First-principles data

formula	system	theory	remark	result
NH3 adsorbed on O-precovered Ru(0001) with 7.9 O atoms per nm²	simulation cell of 1.02 nm² in the surface plane	rev-vdW-DF2	-	net QTAIM charge on the adsorbate 0.20 e; adsorption-induced work function shift Δφ -0.83 eV; highest harmonic wavenumber of the adsorbate 3407 cm⁻¹
SiOCH(CH3)2 on the Si/Ti-terminated C54 TiSi2(131) surface (a < b < c setting)	-	rev-vdW-DF2	-	net QTAIM charge on the adsorbate -0.35 e; adsorption-induced work function shift Δφ for a surface area of 1.11 nm² per adsorbate -0.44 eV; highest harmonic wavenumber of the adsorbate 3020 cm⁻¹
atomic F adsorbed on TiN(111), with a full layer of O in the places of the next N	at an adsorbate coverage of 1.08 per square nanometre	r2SCAN+rVV10	an idealized termination; a bond of the surface opens	net atoms-in-molecules (Bader) charge on the adsorbate -0.61 e; ΔWF on adsorption -0.04 eV; absolute net spin population of the adsorbate from Hirshfeld analysis 0.00 μ_B
HfCl4 on monoclinic HfO2(001) after fluorination to 7.6 bridging F per square nanometre	adsorbed without dissociation, 0.95/nm²	r2SCAN+rVV10	one of several forms of this termination; the surface is metastable, as it has a lower form	net atoms-in-molecules (Bader) charge on the adsorbate 0.04 e; VL shift upon adsorption 0.62 eV
Ga(NMe2)3 adsorbed on bare amorphous InGaZnO4	coverage 0.86 per nm², intact	r2SCAN+rVV10	the gap nearly closes, so it's sensitive to the cell and method; one small patch, and a learned potential made the glass; a bond of the surface opens	net atoms-in-molecules (Bader) charge on the adsorbate 0.23 e; VL shift upon adsorption -0.61 eV
[Mo(cyclo-CCHCHCHCH)(CH2CHCH2)(CO)2] adsorbed on the (321) surface of molybdenum	-	rev-vdW-DF2	-	net QTAIM charge on the adsorbate -3.80 e; adsorption-induced work function shift Δφ for a surface area of 1.67 nm² per adsorbate -0.44 eV; highest harmonic wavenumber of the adsorbate 3105 cm⁻¹
SiH2I adsorbed on tetragonal MoSi2(110) with mixed Mo/Si termination	-	rev-vdW-DF2	some starts fell apart, so it may be short-lived	net QTAIM charge on the adsorbate -0.31 e; adsorption-induced work function shift Δφ for a surface area of 1.25 nm² per adsorbate 0.26 eV; highest harmonic wavenumber of the adsorbate 2077 cm⁻¹
CNH on the (111) surface of iridium	-	rev-vdW-DF2	-	net QTAIM charge on the adsorbate -0.03 e; adsorption-induced work function shift Δφ for a surface area of 1.03 nm² per adsorbate -0.79 eV; highest harmonic wavenumber of the adsorbate 3621 cm⁻¹
Al(CH3)2 adsorbed on Al/Ni-terminated NiAl(110) precovered with 3.7 (Cp) per nm²	1.64 nm² cell	rev-vdW-DF2	an adsorbed state may be short-lived	net QTAIM charge on the adsorbate 0.53 e; adsorption-induced work function shift Δφ 0.18 eV; highest harmonic wavenumber of the adsorbate 3041 cm⁻¹
AlMe2Cl adsorbed on amorphous SiO2 with 4.1 OH per nm²	adsorbed without dissociation, 0.69/nm²	r2SCAN+rVV10	one small patch, and a learned potential made the glass; the surface is metastable, as it has a lower form	net atoms-in-molecules (Bader) charge on the adsorbate 0.04 e; VL shift upon adsorption 0.47 eV
AlMe2Cl adsorbed on fluorinated bixbyite Y2O3(111), with 9.3 F per nm²	coverage 0.52 per nm², intact	r2SCAN+rVV10	one of several forms of this termination	net atoms-in-molecules (Bader) charge on the adsorbate 0.04 e; VL shift upon adsorption 0.51 eV
Hf(N(CH3)2)(NH2) adsorbed on Hf/N-terminated HfN(100)	-	rev-vdW-DF2	the program warned about an electronic state	net QTAIM charge on the adsorbate -0.29 e; adsorption-induced work function shift Δφ for a surface area of 1.03 nm² per adsorbate -0.22 eV; highest harmonic wavenumber of the adsorbate 3392 cm⁻¹
Si2Cl6 adsorbate on the clean (110) surface of tantalum	adsorbed without dissociation, 0.81/nm²	r2SCAN+rVV10	at best metastable, as a reacted form is lower in r2SCAN+rVV10	net atoms-in-molecules (Bader) charge on the adsorbate -0.21 e; ΔWF on adsorption -0.82 eV
CH2CNC adsorbed on Rh(111)	-	rev-vdW-DF2	-	net QTAIM charge on the adsorbate -0.57 e; adsorption-induced work function shift Δφ for a surface area of 1.01 nm² per adsorbate -0.11 eV; highest harmonic wavenumber of the adsorbate 3049 cm⁻¹
InMe3 adsorbed on bare β-Si3N4(0001)	adsorbed without dissociation, 0.67/nm²	r2SCAN+rVV10	partly dissociated, with a bond stretched by over 18%; the surface is metastable, as it has a lower form; at best metastable, as a reacted form is lower in r2SCAN+rVV10	net atoms-in-molecules (Bader) charge on the adsorbate -0.02 e; VL shift upon adsorption -0.73 eV
otherwise bare RuAl(110) slab with adsorbed ethanethiol	adsorbed without dissociation, 1.00/nm²	r2SCAN+rVV10	at best metastable, as a reacted form is lower in r2SCAN+rVV10	net atoms-in-molecules (Bader) charge on the adsorbate -0.06 e; ΔWF on adsorption -0.98 eV
SiHCl adsorbed on Si-terminated IrSi(011) (axes b < a < c)	-	rev-vdW-DF2	-	net QTAIM charge on the adsorbate 0.67 e; adsorption-induced work function shift Δφ for a surface area of 1.57 nm² per adsorbate 0.09 eV; highest harmonic wavenumber of the adsorbate 2101 cm⁻¹
Mo(NH2)F6 adsorbed on the Mo/N-terminated (001) surface of β-Mo2N	-	rev-vdW-DF2	-	net QTAIM charge on the adsorbate -1.60 e; adsorption-induced work function shift Δφ for a surface area of 1.08 nm² per adsorbate 1.59 eV; highest harmonic wavenumber of the adsorbate 3406 cm⁻¹
SiBrCl2 adspecies on the Si termination of TaSi2(10-12)	-	rev-vdW-DF2	some starts fell apart, so it may be short-lived	net QTAIM charge on the adsorbate -0.53 e; adsorption-induced work function shift Δφ for a surface area of 1.53 nm² per adsorbate 0.24 eV; highest harmonic wavenumber of the adsorbate 480 cm⁻¹
hexafluorobutadiene adsorbed on a free monolayer of h-BN	adsorbed without dissociation, 0.74/nm²	r2SCAN+rVV10	-	net atoms-in-molecules (Bader) charge on the adsorbate -0.03 e; VL shift upon adsorption -0.04 eV
InMe3 adsorbed on bare monoclinic ZrO2(-111)	coverage 0.75 per nm², intact	r2SCAN+rVV10	-	net atoms-in-molecules (Bader) charge on the adsorbate -0.01 e; VL shift upon adsorption 0.02 eV
SiH3SiH2 adsorbed on Si-terminated CoSi2(111) precovered with 6.3 CH2CHCH2 per nm²	1.12 nm² cell	rev-vdW-DF2	the surface itself rearranges; the layer rearranges into a higher form than its reference, and a lower one may exist; the search may have missed a lower arrangement of the layer	net QTAIM charge on the adsorbate -0.01 e; adsorption-induced work function shift Δφ 0.25 eV; highest harmonic wavenumber of the adsorbate 2271 cm⁻¹
atomic H adsorbed on Ni/Si-terminated NiSi(111) precovered with 2.6 H per nm²	simulation cell of 1.54 nm² in the surface plane	rev-vdW-DF2	the layer rearranges into a higher form than its reference, and a lower one may exist	net QTAIM charge on the adsorbate -0.62 e; adsorption-induced work function shift Δφ 0.00 eV; highest harmonic wavenumber of the adsorbate 2037 cm⁻¹
InCl3 adsorbed on bare Cu(111)	coverage 1.14 per nm², intact	r2SCAN+rVV10	at best metastable, as a reacted form is lower in r2SCAN+rVV10	net atoms-in-molecules (Bader) charge on the adsorbate -0.56 e; ΔWF on adsorption 0.44 eV